RPBE//r²SCAN+rVV10 predicts that the etch step (*N)2SiF2 + HCOOH(g) → (*N)SiF2(OCHO) + *NH (HCOOH breaking the Si-N back bond; once the site has reacted with 1 HF; the site also has a dative bond to *NH2) on β-Si3N4(0001) with 6.0 NH2 and 6.0 NH per nm² (1.50 nm² cell) (remark: not checked against measurements; other bonds change too) has an E_rxn (product minus isolated reactants) of -0.18 eV and a ΔE_rxn (separated reactants → product, best site found) of -0.53 eV. HSE06-D3(BJ)//r²SCAN+rVV10 predicts that the reaction O-H* + O-AlMe2* → (O)2AlMe* + CH4 (later ligand exchange; following O-H* + AlMe3 → O-AlMe2* + CH4; the grafted Al is bonded to one O and one OH of the surface) on non-crystalline InGaZnO4 with 6.9 surface OH per nm² (1.16 nm² cell) (remark: not checked against measurements; one patch of a glass that a learned potential made) has a reaction energy ΔEr to the isolated products of -0.45 eV, a surface reaction energy excluding product desorption of -0.61 eV and a desorption energy of the gas-phase product of 0.17 eV. rev-vdW-DF2 predicts that H–N bond cleavage in adsorbed NH, leaving H* and N*, on tetragonal WSi2(112) with Si termination (remark: not checked against measurements) has a ΔE_rxn (species adsorbed separately) of -0.13 eV. r²SCAN+rVV10//rev-vdW-DF2 gives Rh(PF3)4* → Rh(PF3)3* + PF3* on Rh(111) (remark: this method puts whole depositions too far uphill; a bond is so stretched that an adsorbate may be little more than its pieces; the slab's lower magnetic state isn't used) a ΔE_rxn (species adsorbed separately) of -1.52 eV. optB88-vdW//rev-vdW-DF2 predicts that the elementary step CH2NCH2CH2N* → CHNCH2CH2N* + H* at the Al/Ni-terminated (110) surface of NiAl (remark: not checked against measurements) has a ΔE_rxn (species adsorbed separately) of 0.05 eV. optB88-vdW//r²SCAN+rVV10 predicts that the reaction [C4H10O3P]H* + HfCl4 → [C4H10O3P]HfCl3* + HCl at a full inhibitor layer of butylphosphonic acid (bound by BuPO3H2 + OH* → PC4H10O3* + H2O; 4.5 per nm²) on hydroxylated m-ZrO2(-111), bridging OH coverage 4.5 nm⁻² (1.33 nm² cell) (remark: not checked against measurements; a chelated product may be lower; the reference layer relaxed to a lower form) has a reaction energy to the fully separated products, referenced to the separated reactants of 0.35 eV. optB88-vdW//rev-vdW-DF2 gives the reaction SiH2SiH2* → 2 SiH2* on Si-terminated C49-TiSi2(021) (axes a < c < b) (remark: not checked against measurements) a ΔE_rxn (species adsorbed separately) of 0.54 eV. r²SCAN+rVV10//rev-vdW-DF2 predicts that N2* → 2 N* on Si-precovered Mo(110) (16.9 Si/nm²) (1.12 nm² cell) (remark: not checked against measurements) has a ΔE_rxn (species adsorbed separately) of -1.76 eV. optB88-vdW//rev-vdW-DF2 predicts that the elementary step CH3OH* → CH2OH* + H* at the Ni/Si-terminated (111) surface of NiSi (remark: not checked against measurements) has a ΔE_rxn (species adsorbed separately) of -0.43 eV. r²SCAN+rVV10 predicts that the reaction HfCl4 → HfCl3* + Cl* at a full inhibitor layer of butanethiol (bound by BuSH → C4H9S* + ½ H2; 6.1 per nm²) on bare Cu(111) (1.48 nm² cell) (remark: not checked against measurements; a product has no bond to the surface, and might desorb; includes a rearrangement of the surface; the inhibitors move aside, over an unknown barrier) has a ΔE_rxn (separated reactants → adsorbed products) of 0.31 eV. optB88-vdW//rev-vdW-DF2 gives cleavage of oxygen from surface-bound HCO, with CH and O both staying adsorbed, on Al3Ta(110) terminated by aluminum (remark: not checked against measurements) a ΔE_rxn (species adsorbed separately) of -1.77 eV. RPBE//rev-vdW-DF2 gives the transfer of the trimethylenemethane ligand from adsorbed Ru(tmm)(CO)2 to the Ru(0001) surface to leave adsorbed Ru(CO)2 (tmm: trimethylenemethane) (remark: this method puts whole depositions too far uphill) a ΔE_rxn (species adsorbed separately) of -0.10 eV. r²SCAN+rVV10//rev-vdW-DF2 gives the reaction Al(EtCp)I* → Al(EtCp)* + I* on Al/Ir-terminated IrAl(110) (remark: this method puts whole depositions too far uphill) a ΔE_rxn (species adsorbed separately) of -0.10 eV. HSE06-D3(BJ)//r²SCAN+rVV10 gives the reaction OH* + BuNH2 → C4H10N* + H2O (BuNH2 = butylamine) on methylated amorphous SiO2 as a model for SiOCH, with 2.8 Si–CH3 nm⁻² and 1.4 OH nm⁻² (1.45 nm² cell) (remark: not checked against measurements; one patch of a glass that a learned potential made; the slab may have a lower form) a ΔE_rxn (separated reactants → adsorbed products) of -0.33 eV, a reaction energy to the fully separated products, referenced to the separated reactants of 0.08 eV and an E_des of the gaseous product of 0.41 eV. r²SCAN+rVV10//rev-vdW-DF2 gives the reaction CHCHCHCHC(a) → CHCCHCHC(a) + H(a) on Al-terminated γ-TiAl(110) (remark: not checked against measurements; the slab's lower magnetic state isn't used) a ΔE_rxn (species adsorbed separately) of -0.23 eV. rev-vdW-DF2//r²SCAN+rVV10 gives the reaction Si(nPr)Cl3 → SiC3H7Cl* + Cl* + Cl* (in which further bonds part too; Si(nPr)Cl3 = trichloro(propyl)silane) on bare W(110) slab (1.13 nm² cell) (remark: not checked against measurements; other bonds change too) a reaction energy from the separated reactants to the adsorbed products, with the surface annealed of -3.59 eV. PBE0-D3(BJ) on r²SCAN+rVV10 geometries predicts that the reaction P=O + NH3 → P(NH2)-OH of one molecule with one P=O bond in Si28B6P4O75 glass (a borophosphosilicate with Si, B and P in the atomic proportions 14:3:2) (mean over 3 typical bonds) (remark: the same calculation in r2SCAN+rVV10 missed its lab check on reaction energies; the glass is a bond-switching model) has an energy of reaction from the separated gas molecule and glass, negative when energetically favored of 0.64 eV. rev-vdW-DF2//r²SCAN+rVV10 gives the reaction TiCl4 → TiCl4* (between the inhibitors) at a full inhibitor layer of acetylacetone (enol) (bound by Hacac → C5H7O2* + ½ H2; 3.4 per nm²), less one molecule per cell, on bare TiN(100) slab (1.78 nm² cell) (remark: not checked against measurements) a ΔE_rxn (separated reactants → adsorbed products) of -1.49 eV. r²SCAN+rVV10 gives the reaction O-H* + O-Hf(NEtMe)3* → (O)2Hf(NEtMe)2* + HNEtMe (later ligand exchange; following O-H* + Hf(NEtMe)4 → O-Hf(NEtMe)3* + HNEtMe; the grafted Hf is bonded to two O and one OH of the surface) on non-crystalline HfO2 with 6.7 surface OH per nm² (1.19 nm² cell) (remark: not checked against measurements; one patch of a glass that a learned potential made; other bonds change too) a reaction energy ΔEr to the isolated products of 1.01 eV and a desorption energy of the gas-phase product of 1.16 eV. RPBE//rev-vdW-DF2 gives the reaction cyclo[C(CH)CHCHCHCH]* → cyclo[CCHCHCHCH]* + CH* on Ni-terminated δ-Ni2Si(100) (axes b < a < c) (remark: not checked against measurements) a ΔE_rxn (species adsorbed separately) of 1.00 eV. rev-vdW-DF2//r²SCAN+rVV10 predicts that the reaction H* + H* → H2(g) (recombinative desorption) at neighbouring atoms of two dimers in one row (Si-H and C-H) on otherwise clean silicon (001)-(2×1) surface (2.36 nm² cell) (remark: not checked against measurements; a state with two lone dangling bonds may have a lower, spin-polarized form) has a reaction energy ΔEr to the isolated products of 1.62 eV, a surface reaction energy excluding product desorption of 1.57 eV and a desorption energy of the gas-phase product of 0.06 eV. r²SCAN+rVV10//rev-vdW-DF2 gives the surface step AlBr* + H* → Al* + HBr* on the Al/Sc-terminated Al3Sc(111) surface (remark: this method puts whole depositions too far uphill) a ΔE_rxn (species adsorbed separately) of 1.93 eV. rev-vdW-DF2 gives the reaction Si3H8* + Br* → SiH3SiH2SiH2* + HBr* on Si-terminated Mo3Si(110) (remark: not checked against measurements; an adsorbate has partly split) a ΔE_rxn (species adsorbed separately) of 0.92 eV. rev-vdW-DF2//r²SCAN+rVV10 predicts that the etch step SF4(g) → F (on 1 Ga) + SF3 (on 1 Ga and 1 N) (SF4 breaking its S-F bond) on bare GaN(10-10) (0.99 nm² cell) (remark: not checked against measurements) has an E_rxn (product minus isolated reactants) of -2.06 eV. rev-vdW-DF2//r²SCAN+rVV10 predicts that the reaction Zn (adatom) + Ga (top layer) → Zn (top layer) + Ga (adatom) (an adatom's exchange into the top layer) on adsorbate-free GaN(11-20) (1.14 nm² cell) (remark: not checked against measurements) has an energy change of the reaction of 0.28 eV and a reaction energy for forming the product at the most favourable site found of 0.25 eV. RPBE//rev-vdW-DF2 gives the reaction Ti(CH3NCH2)(N(CH3)2)* → Ti(N(CH3)2)* + CH3NCH2* on Si-terminated TiSi(210) (axes b < c < a) (remark: this method puts whole depositions too far uphill) a ΔE_rxn (species adsorbed separately) of 1.13 eV. RPBE//rev-vdW-DF2 gives cleavage of hydrogen from surface-bound CHOH, with HCO and H both staying adsorbed, on TaSi2(10-12) terminated by silicon (remark: not checked against measurements; the surface itself rearranges) a ΔE_rxn (species adsorbed separately) of -0.52 eV. optB88-vdW//rev-vdW-DF2 predicts that cyclo[CH2CH2CHCHCH2CHCHCH]* → cyclo[CH2CHCHCHCH2CHCHCH]* + H* on Al-terminated θ-CuAl2(001) (remark: not checked against measurements) has a ΔE_rxn (species adsorbed separately) of 0.23 eV. RPBE//r²SCAN+rVV10 predicts that the etch step (*Ge)2GeF2 + H(g) → (*Ge)GeHF2 + *Ge• (H• breaking the Ge-Ge back bond; once the site has reacted with 1 F2) on (100)-(2×1) Si0.5Ge0.5 with one F on each dimer atom (1.22 nm² cell) (remark: not checked against measurements; its electronic state is in doubt; one random arrangement of the alloy) has an energy change from the separated reactants to the product of -1.33 eV. HSE06-D3(BJ)//r²SCAN+rVV10 predicts that the reaction O-[C6H11]* + MoCl5 → O-MoCl4* + [C6H11]Cl at a full inhibitor layer of 3-hexyne (bound by hexyne + H* → C6H11*; 2.7 per nm²) on non-crystalline TiO2 with 4.1 surface OH groups per square nanometer (1.46 nm² cell) (remark: not checked against measurements; one patch of a glass that a learned potential made) has a ΔE_rxn (separated reactants → adsorbed products) of -1.84 eV. rev-vdW-DF2 on r²SCAN+rVV10 geometries gives the reaction Si-CH3 + H2 → Si-H + CH4 of one molecule with one Si-CH3 bond in hydrogenated amorphous silicon-carbon alloy (a-SiC:H) with 42 at.% H (model composition Si40C44H60) (lowest found in a search over such bonds) (remark: the same calculation in r2SCAN+rVV10 missed its lab check on reaction energies; the glass is a bond-switching model) an energy change on reaction (starting from the free gas and the empty glass, by-product lost to the gas phase, negative if energetically favoured) of -0.51 eV. optB88-vdW//rev-vdW-DF2 predicts that the decomposition of adsorbed cyclic CH(SiCl2)CHCHCHCH to adsorbed cyclopentadienyl and adsorbed SiCl2 on the silicon-terminated (011) surface of RhSi in the MnP structure (axes ordered b < a < c) (remark: not checked against measurements) has a ΔE_rxn (species adsorbed separately) of 0.59 eV.